Relaxed structures from a DFT study of cleavage through a sheet of Ga on Cu sites in the (100) plane of Cu (Fm-3m); 3.92 Ga per nm² or 1 per 4 primitive cells of the plane, neutral cell, cut between atomic planes 1.79 Å apart

They can include metastable forms, forms that only their symmetry keeps from distorting, and reference structures, such as a clean host or a free molecule. Many lattices were held, and may come from another functional. Learned potentials proposed many of the starting structures, and made any amorphous part.

A slab (31 Cu and 1 Ga atoms), relaxed in r2SCAN with the first 8 atoms held:
32
Lattice="5.0534 0 0 0 5.0534 0 0 0 25" pbc="T T F"
Cu 0 0 11.61
Cu 2.527 0 11.61
Cu 0 2.527 11.61
Cu 2.527 2.527 11.61
Cu 1.263 1.263 13.397
Cu 3.79 1.263 13.397
Cu 1.263 3.79 13.397
Cu 3.79 3.79 13.397
Cu 1.264 1.264 6.295
Cu 3.79 1.264 6.295
Cu 1.264 3.79 6.295
Cu 3.79 3.79 6.295
Cu 0 0 8.023
Cu 2.527 0 8.024
Cu 0 2.527 8.024
Cu 2.527 2.527 8.024
Cu 1.264 1.264 9.819
Cu 3.79 1.264 9.819
Cu 1.264 3.79 9.819
Cu 3.79 3.79 9.819
Cu 0 0 15.192
Cu 2.527 0 15.19
Cu 0 2.527 15.19
Cu 2.527 2.527 15.172
Cu 1.268 1.268 16.97
Cu 3.785 1.268 16.97
Cu 1.268 3.785 16.97
Cu 3.785 3.785 16.97
Cu 2.527 0 18.737
Cu 0 2.527 18.737
Cu 2.527 2.527 18.72
Ga 0 0 18.839

A periodic cell of the crystal with a sheet of the guest (Cu31Ga), relaxed in r2SCAN with its height free:
{"group": "P4/mmm", "cell": {"a": 5.053, "c": 14.418}, "sites": [["Cu", "1a", 0, 0, 0], ["Cu", "1c", 0.5, 0.5, 0], ["Cu", "1d", 0.5, 0.5, 0.5], ["Cu", "2e", 0, 0.5, 0.5], ["Cu", "2f", 0, 0.5, 0], ["Cu", "2g", 0, 0, 0.2476], ["Cu", "2h", 0.5, 0.5, 0.248], ["Cu", "4i", 0, 0.5, 0.2483], ["Cu", "8r", 0.2501, 0.2501, 0.124], ["Cu", "8r", 0.2511, 0.2511, 0.3727], ["Ga", "1b", 0, 0, 0.5]]}
